First-principles data

compound  space group  system  method  smallest nearest-neighbour separation between molybdenum atoms [angstrom]  minimum interatomic distance r_min for Mo-Al pairs [angstrom]  smallest nearest-neighbour separation between aluminum atoms [angstrom]
rhombohedral MoAl5  R-3c  randomly distributed Mo vacancies, 38% of Mo sites, equivalent to 6.2 per 100 total lattice sites  PBEsol  4.83  2.68  2.66